DFT results

## wakefieldite (yttrium orthovanadate), Ta-on-vanadium substitution (Ta_{V}), 16.7% Ta
HSE06 hybrid DFT results
lattice constant a: 7.145 Å
lattice constant c: 6.339 Å
mean distance from the doped site to its 4 nearest neighbours: 1.835 Å
change in volume per atom: 1.841 %

## Mg₇PbS₄Se₂Te₂ in I4mm
r2SCAN meta-GGA results
formation energy: -1.23 eV per atom

## YRhAu₂ in I4̄m2
r²SCAN+SOC results
remark: doubtful: it includes the strain energy of another functional's geometry
formation energy: -0.68 eV per atom

## V₃WCr in C2/m
DFT (PBEsol) results
remark: without LO-TO splitting
highest zone-center phonon: 310 cm⁻¹

## Sn₃GeSi₁₀ in Cm, Ga-on-Si substitution (Ga_{Si}) (site 9 of 10), 1 in 50
HSE06 hybrid DFT results
substitution energy: -0.06 eV

## V₆W₅Mo in Immm
r²SCAN+SOC results
density of states within about 0.4 eV of the Fermi level: 0.889 states/eV per atom

## La3Y5S8 in R-3m, neutral Y vacancy (site 2 of 3), 32-atom cell, from the pure elements
PET-OMAD-S (machine-learned potential) results
formation energy: 1.50 eV

## Rb2Li2ZnCdSe4 in C222
PET-OMAD-S (machine-learned potential) results
bulk modulus: 25 GPa